First-principles data

When Pb5Sn2Te7 (space group Immm) is calculated with GFN1-xTB (tight binding) (remark: without LO-TO splitting), the highest optical phonon frequency at Γ is 193 cm-1. When the Pb-Sn-Bi compound Pb$_{9}$SnBi$_{2}$ (space group No. 123) is calculated with DFT (PBEsol), the mean atomic volume is 29.8 Å³ per atom. When Cd$_{4}$SnS$_{3}$Te$_{2}$ (space group No. 160) is calculated with hybrid DFT (HSE06), the density of states within about 0.2 eV of the Fermi energy is 0.110 states/eV per atom. We ran hybrid DFT (HSE06) on TiMoReSe6 (space group P3m1) and found that its density of states within about 0.2 eV of the Fermi energy is 0.265 states/eV per atom and its highest spin magnetic moment among all atomic sites is 0.737 μ_B.